Simulation summary

- initially bare AlN(10-10), after replacing 3.2 N per nm² by 3 Cl each, reaction N(surface) + 3/2 Cl2(g) → 3 Cl(surface) + 1/2 N2(g), 0.93 nm² supercell: r2SCAN+rVV10 (remark: not checked against measurements) mean energy of reaction for building up this coverage from zero -6.23 eV
- RhCl(CO)2(ads) → RhCl(CO)(ads) + CO(ads) on B-covered Rh(111), initial B coverage 23.8 atoms nm⁻², supercell area of 1.01 nm²: harmonic transition-state theory on RPBE//rev-vdW-DF2 (remark: the layer has a lower arrangement that the search missed; the barrier may be too high, as the path starts above the reactants' lowest state; the surface itself rearranges; the layer rearranges into a lower form than its reference; may be too fast, as any rise to the separated fragments isn't counted) log10 of the reaction probability per gas-surface collision at 300 °C 0.0
- amorphous HfO2 with 6.7 OH/nm², reaction [C6H5S]* + Hf(NMe2)4 → NMe2* + [C6H5S]Hf(NMe2)3 (Hf(NMe2)4 = tetrakis(dimethylamido)hafnium) at a full inhibitor layer of benzenethiol (bound by PhSH + OH* → C6H5S* + H2O; 4.2 per nm²), less one molecule per cell,, surface cell area 1.19 nm²: optB88-vdW//r2SCAN+rVV10 (remark: not checked against measurements; one patch of a glass that a learned potential made; the separated products may be too high) reaction energy including product desorption, relative to the separated reactants -0.03 eV
- anatase TiO2 with 1 Ba for Ti and 2 F for O in 16 formula units, lowest arrangement found, stress-free, space group P-4m2, the ideal anatase cell's axes a ≤ b: PBEsol on r2SCAN+rVV10 geometries (remark: not checked against measurements) average Born effective charge of O along the a axis -3.09 e, mean Born effective charge Z*bb of O -3.09 e, average dynamical effective charge of oxygen in the c direction -2.85 e, average Born effective charge of F along the a axis -2.22 e, mean Born effective charge Z*bb of F -2.22 e, average dynamical effective charge of fluorine in the c direction -0.87 e
- MoOI on Si-terminated Mo3Si(110): r2SCAN+rVV10//rev-vdW-DF2 (remark: the same calculation in rev-vdW-DF2 missed its lab check) adsorption energy ΔE_ads (exothermic negative) -5.38 eV, energy of formation from Mo(s), HI(g), H2O(g) and H2(g) -2.15 eV
- cubic aluminum antimonide, Te substitutional on Sb, +1 charge state, 1 × 10²⁰ defects per cm³, at 300 K within the relaxation time approximation, excluding scattering by free carriers: PBEsol (partly with r2SCAN force constants) + T-matrix and Boltzmann transport (remark: the same calculation in r2SCAN missed its lab check on dopants that give free carriers; the defect's scattering is probably a little low) frequency up to which the spectral thermal conductivity integrates to 50% of κ_lat 1.2 THz, phonon mean free path Λ corresponding to a normalized cumulative thermal conductivity of 50% 460 nm
- F-transfer step from adsorbed CH3F to the Ir(211) surface, CH3F* → CH3* + F*: harmonic transition-state theory on rev-vdW-DF2 (remark: this method missed its lab check on barriers) 200 °C forward rate constant, log10(k/s⁻¹) 0.7, 300 °C forward rate constant, log10(k/s⁻¹) 2.7, 400 °C forward rate constant, log10(k/s⁻¹) 4.1, log10(k_rev/s⁻¹) at 300 °C, per site at unit coverages -8.9, log10 of the reaction probability per gas-surface collision at 300 °C -9.2
- gaseous FeH2(CO)4, name: tetracarbonyldihydridoiron: r2SCAN-D4//ωB97X-D3(BJ) (remark: not checked against measurements; a ground state's spin is unsure) adiabatic ionization energy (rearranged cation) 8.77 eV
- elementary step cyclo[C(CH2CH3)CH2CH2CH2CH]* → cyclo[C(CH2CH3)CH2CH2CHCH]* + H* on the Mo(110) surface: rev-vdW-DF2 r(C···H) of the scissile bond in the transition structure 1.53 Å, ν‡ (magnitude of the imaginary frequency, fixed slab) 829 cm⁻¹, Q_ads^TS (Bader, net) -0.90 e, change in forward activation energy on including zero-point energy -0.14 eV
- the gas-phase dissociative electron attachment e⁻ + RuI2(CO)3 → RuI(CO)3⁻ + I: ωB97M-V//ωB97X-D3(BJ) (remark: not checked against measurements) 0 K thermochemical threshold energy -0.79 eV
- 4H-silicon carbide, Fe substitutional on Si, 4H phase, 1×10²⁰ defects/cm³ on Si h sites, -1 charge state, spin moment 5 μB each, excluding scattering by free carriers: PBEsol (partly with r2SCAN force constants) + T-matrix and Boltzmann transport (remark: the same calculation in r2SCAN missed its lab check on dopants that give free carriers; the defect's scattering is probably a little low; leaves out scattering by the defect's spin or reorientation) mode-averaged phonon-defect scattering rate at 2 THz with only the interatomic force constants (IFCs) perturbed 0.078 ns⁻¹, mode-averaged phonon-defect scattering rate at 3 THz with only the interatomic force constants (IFCs) perturbed 0.41 ns⁻¹, mode-averaged phonon-defect scattering rate at 4 THz with only the interatomic force constants (IFCs) perturbed 1.4 ns⁻¹, mode-averaged phonon-defect scattering rate at 6 THz with only the interatomic force constants (IFCs) perturbed 11 ns⁻¹, mode-averaged phonon-defect scattering rate at 8 THz with only the interatomic force constants (IFCs) perturbed 70 ns⁻¹, mode-averaged phonon-defect scattering rate at 12 THz with only the interatomic force constants (IFCs) perturbed 65 ns⁻¹
- gallium zinc oxide (amorphous, 2 Ga per 1 Zn), O atom (bonded to 2 Ga and 1 Zn; 2.43 Å from the defect) at an O vacancy (charge +2; the missing O was bonded to 3 Ga; nearest metals Ga at 2.0 Å, Ga at 2.2 Å, Ga at 2.4 Å, Zn at 3.1 Å and Ga at 3.1 Å): HSE06 on r2SCAN geometries (remark: such values missed their lab check; a learned potential made the glass; the sign means little, as η is near 1) C_Q (e²qQ/h) of ¹⁷O -5.95 MHz
- Mg at the coincidence interface of Cu(111) with Ti(0001), substituting on the most compressed Cu site, one solute atom per 0.66 nm², matched at 4:3 surface cells, rotated by 30°, Ti strained by -0.6% and -0.6%: r2SCAN (remark: not checked against measurements; an idealized interface, with no sites tried inside the Ti) energy change on moving the solute from a substitutional site in bulk Cu to the segregation site 0.00 eV
- intermediate in the gas-phase exchange of ligands between BBr3 and BH3 to give BHBr2 and BH2Br, S = 0, new bonds formed and old bonds not yet broken: ωB97X-D3(BJ) B–Br separation for the bond created by the reaction 2.07 Å, MBO of the B–Br bond that forms in the reaction 0.80
- GaN (P63mc) with O on 2.08% of the N sites (9.2×10²⁰ cm⁻³), periodic array of neutral dopants, at the undoped r2SCAN lattice, no spin-orbit coupling: LAK on r2SCAN geometries (remark: the same calculation in HSE06 missed its lab check) calculated energy gap change due to doping, between the band edges of host character -0.100 eV
- indium zinc oxide (amorphous, 1 In per 5 Zn), Zn atom (bonded to 4 O at 1.87 to 2.01 Å), defect-free, melt-quenched sample 1: r2SCAN (remark: such values missed their lab check; a learned potential made the glass) nuclear quadrupole coupling constant C_Q of ⁶⁷Zn -19.4 MHz, EFG asymmetry parameter η 0.77
- bare (110) face of tungsten, MoCl5 adsorbed on a full inhibitor layer of hexafluoroacetylacetone (enol) (bound by Hhfac → C5HO2F6* + ½ H2; 2.0 per nm²), less one molecule per cell,, surface cell area 1.48 nm²: transition-state theory on r2SCAN+rVV10 (remark: not checked against measurements; with estimated vibrations) molecular desorption activation energy from the local Arrhenius slope at 400 °C 5.67 eV, log10(A_des / s⁻¹) for molecular desorption at 400 °C 18.7, log10 of the rate coefficient for molecular desorption in s⁻¹ at 250 °C -35.9, log10 of the rate coefficient for molecular desorption in s⁻¹ at 400 °C -23.8, log10 of the rate coefficient for molecular desorption in s⁻¹ at 550 °C -16.0
- Ru(C6H6) + CH3OH → RuH(C6H6)(CH3O) (gas phase, oxidative addition): ωB97M-V//ωB97X-D3(BJ) (ωB97X-V for some structures) (remark: this method missed its lab check on activation energies) ΔH‡(298 K) relative to separated reactants on the triplet surface 38.3 kJ/mol
- interstitial oxygen in amorphous indium gallium zinc oxide (In:Ga:Zn = 3:2:1), at a site where it relaxes in charge state 0 to a peroxide ion, with O–In bonds of 2.12 and 2.18 Å on one O and 2.19 and 2.25 Å on the other: HSE06 (relaxed in HSE06) (remark: a learned potential made the glass; not checked against measurements, and a related check on crystals missed; one site in one model; includes a lasting rearrangement of the glass) acceptor level (-/0) below Ec 0.27 eV, double acceptor level (2-/-) below Ec 1.00 eV, acceptor level (-/0) above Ev 2.16 eV, double acceptor level (2-/-) above Ev 1.43 eV
- amorphous Al2O3 with 7.2 OH/nm², reaction O-H* + SiH3Cl → O-SiH3* + HCl, surface cell area 1.11 nm²: optB88-vdW//r2SCAN+rVV10 (remark: r2SCAN+rVV10 missed its lab check on barriers; a higher saddle may lie on the way; one patch of a glass that a learned potential made; other bonds change too; the saddle may be that of another motion; the slab has a lower form) ETS − E(separated reactants) -0.32 eV
- N in place of O at the 180° domain wall on (100) in tetragonal PbTiO3, with a and b clamped to SrTiO3, charge -1, defect at (0.5, 0, 0.5) of the non-polar parent's cell, one defect per 65 Å² of wall: LDA on r2SCAN+rVV10 geometries (remark: not checked against measurements; uncorrected for its images' field, which can attract the wall) trapping energy of the defect at the domain wall, positive if attractive 0.046 eV, energy difference between the two domains (absolute value) 0.002 eV
- WF6 molecule adsorbed on an amorphous Si2N2O surface bearing 1.7 NH2, 3.4 OH and 3.4 NH per square nanometer, non-dissociative adsorption, θ = 0.85 nm⁻²: r2SCAN+rVV10 (remark: not checked against measurements; one small patch, and a learned potential made the glass; the surface is metastable, as it has a lower form; a bond of the surface opens) adsorbate binding energy Eb (more negative = stronger binding) -1.31 eV
- gas-phase reaction FeOCl⁻ → FeO + Cl⁻: ωB97M-V//ωB97X-D3(BJ) (remark: not checked against measurements; the double hybrid and the other functionals disagree) dissociation energy (T = 0 K) 3.12 eV
- cubic cobalt disilicide [Fm-3m, No. 225], random substitution of silicon by germanium, 18% of Si sites, equivalent to 12.1 per 100 total lattice sites, no thermal vibrations, isotropic average: LDA + Kubo-Greenwood on PBEsol geometries (remark: not checked against measurements; the extrapolation to zero broadening is over 20% unsure; may be somewhat high, as the method gives the perfect crystal a resistivity too) ρ0 2.6 uOhm cm, concentration-normalised residual resistivity of the defects 0.22 μΩ cm per % of sites
- rutile cell of 12 TiO2 formula units with 2 Ti replaced with La and 1 O atom removed, most stable configuration found, cell and ions fully relaxed, P1 symmetry, ideal rutile axes (a ≤ b): PBEsol (remark: not checked against measurements; the rutile cell is probably only metastable; the rutile cell is partly reconstructed; the rutile cell can't hold a distortion that may lower it; an anion lies between two sites, so this means little; the cell is polar, so this may be a frozen ferroelectric's response; undoped rutile TiO2 comes out much too soft; includes local shifts around the defects) ionic polarisation using formal charges 33.8 μC/cm²
- Ge-O bond cleavage in GeH3-OH by HCl in aqueous solution, associative route in 1 M pre-associated etchant with 3 extra explicit solvent waters: r2SCAN-D4/SMD//B3LYP-D4 (remark: this method missed its lab check; the change with temperature is unreliable) log10 of the per-bond transition state theory rate in s⁻¹ at 80 °C with 1 M preformed etchant complex 8.0
- Ti3AlC(001)/m-HfO2(001)/Ti3AlC(001) stack, mean line of the regular O atoms 3 to 5.5 Å from the metal in the monoclinic HfO2(001) in a stack: LAK ΔSCF on r2SCAN geometries (remark: one small model of the interface; the oxide's binding energies are probably too high) O 1s BE (vs. EF, calibrated to one measured line) 531.73 eV
- β-Si3N4(0001) with 6.0 OH and 6.0 NH per nm², trichloro(cyclopentadienyl)hafnium adsorbed, 1.50 nm² cell: r2SCAN+rVV10 (remark: not checked against measurements; includes a surface proton's move; the slab has a lower form) molecular adsorption energy (negative if bound) -1.19 eV
- amorphous SiO2 with 4.1 OH/nm², reaction O-H* + SiMe3(NC4H8) → O-SiMe2(NC4H8)* + CH4 (first ligand exchange), 1.45 nm² supercell: ωB97M-V//r2SCAN+rVV10 with a CCSD(T) cluster correction (remark: r2SCAN+rVV10 missed its lab check on barriers; a barrierless path may exist; one patch of a glass that a learned potential made; the reference surface relaxed to a lower form) activation energy with respect to the adsorbed reactant 1.79 eV, saddle-point energy relative to the separated reactants 0.69 eV, activation energy of the reverse reaction starting from the adsorbed products 2.66 eV
- gas-phase dissociative electron attachment e⁻ + SeH(SiMe3) → Se(SiMe3)⁻ + H: ωB97M-V//ωB97X-D3(BJ) (remark: not checked against measurements) 0 K thermochemical threshold energy 0.85 eV
- low-density a-InGaZnO4 (ρ = 5.53 g/cm³), O atom (neighbours In at 2.13 Å (which has 4 O), In at 2.21 Å (4 O), In at 2.28 Å (5 O), In at 2.29 Å (6 O); 3.08 Å from the defect) at an O vacancy (charge +1; the missing O was bonded to 4 In; nearest metals In at 2.2 Å, In at 2.3 Å, In at 2.5 Å, In at 2.5 Å and Ga at 3.5 Å): r2SCAN (remark: not checked against measurements; a learned potential made the glass; this form is never the stable one in HSE06) A_iso(¹⁷O) -96.0 MHz, ¹⁷O hyperfine tensor eigenvalue closest to zero -78.0 MHz, principal value of A(¹⁷O) with the second-largest magnitude -79.0 MHz, principal ¹⁷O HFCC (largest in magnitude) -130 MHz
- amorphous WO3 with 4.1 OH/nm² (model of the native oxide on W), reaction OH* + Hacac → acac* + H2O (Hacac = acetylacetone (enol)), surface cell area 1.46 nm²: HSE06-D3(BJ)//r2SCAN+rVV10 (remark: not checked against measurements; one patch of a glass that a learned potential made; other bonds change too) reaction energy from the separated reactants to the adsorbed products -0.23 eV, reaction energy including product desorption, relative to the separated reactants 0.09 eV, gaseous product desorption energy 0.33 eV